{"compound": "interstitial oxygen close to the interface of a-HfO2 on 1L MoS2", "system": "a-HfO2 side, 5.5 Å from interface 1, nearest neighbors 1 Hf and 1 O (q = +1), 3 Hf (q = -2)", "method": "HISS", "remark": "one site in one model; one charge is only metastable; the same calculation in HSE06 missed its lab check", "CTL (+1/0) referenced to the VBM of single-layer MoS2 [eV]": -0.07}